DFT results

- (0001) Nb$_3$C$_2$ surface in R-3c, 10.0 Å film: GGA-PBEsol density of states within about 0.2 eV of the Fermi energy 0.607 states/eV per atom
- FeCoGa in I4mm, (100) surface, 4.3 Å film: HSE12s calculated bandgap 0.00 eV
- (110) ordered Cd$_{0.5}$Hg$_{0.5}$Te surface in I-42d, 13.8 Å film: MACE-MPA-0 (machine-learned potential) surface energy 0.13 J m-2
- PtPdCs$_4$Te$_4$ in C2/m: r²SCAN average distance from Pd to its 4 nearest neighbors 2.675 angstrom, average distance from Pt to its 4 nearest neighbors 2.667 angstrom
- ordered In$_{0.75}$Al$_{0.25}$As$_{0.5}$Sb$_{0.5}$ in Amm2, neutral missing Sb atom (V$_\text{Sb}$), 32-atom cell, from the pure elements: HSE (remark: doubtful: it includes the strain energy of another functional's geometry) energy of formation 2.72 eV
- ordered Mg$_{0.25}$Zn$_{0.75}$Se$_{0.25}$Te$_{0.75}$ in Pmm2: evGW0@PBEsol calculated bandgap 2.49 eV
- (100) Ag$_2$BaBSe$_4$ surface in I-42m, 6.8 Å film: SevenNet-0 (machine-learned potential) surface energy 0.23 J m-2
- Hf$_3$P in Cmcm: GGA-PBEsol (remark: without LO-TO splitting) highest optical phonon frequency at Γ 329 cm⁻¹
- Ag$_7$Pd$_2$Ba$_3$ in R-3m: r²SCAN average volume per atom 23.3 Å³ per atom
- (11-20) Sc$_2$LaNO$_2$ surface in P-3m1, 6.4 Å film: GGA-PBEsol density of states within about 0.2 eV of the Fermi energy 0.439 states/eV per atom
- AuCo$_3$N in Pm-3m, neutral missing Au atom (V$_\text{Au}$), 35-atom cell: GGA-PBEsol density of states within about 0.4 eV of the Fermi energy 1.089 states/eV per atom, near-E$_F$ spin polarization -63.38 %, total spin magnetic moment of the cell 30.22 μ_B, maximum site-projected spin moment 1.406 μ_B
- ordered Ga$_{0.6}$Al$_{0.4}$P$_{0.4}$Sb$_{0.6}$ in Cm, neutral P-on-Sb antisite defect (P$_\text{Sb}$) (site 1 of 3), 30-atom cell: r²SCAN average outward displacement of the defect's nearest neighbors -0.206 angstrom, maximum host-atom displacement Δr$_{max}$ 0.214 angstrom
- NiLaO$_6$At in P312, neutral At self-interstitial (At$_\text{i}$), 27-atom cell: SCAN0 (remark: doubtful: a hybrid seldom loses a moment, so this one has probably kept a false state from its start) calculated max. energy gap near E$_F$ 1.170 eV, calculated HOMO-LUMO gap 0.000 eV, total spin magnetic moment of the cell 0.000 μ_B, maximum site-projected spin moment 0.001 μ_B
- ZrTi3C2 in P-3m1, neutral Ti vacancy, 36-atom cell, from the pure elements: r²SCAN energy of formation 4.39 eV
- NbAgGa2 in P4/mmm: HSE density of states within about 0.4 eV of the Fermi energy 0.218 states/eV per atom
- TiZr$_2$Hf$_3$N$_6$ in P-3m1, P substitutional on N (P$_\text{N}$) (site 3 of 3), 1 in 24: GGA-PBEsol substitution energy E$_{sub}$ 2.96 eV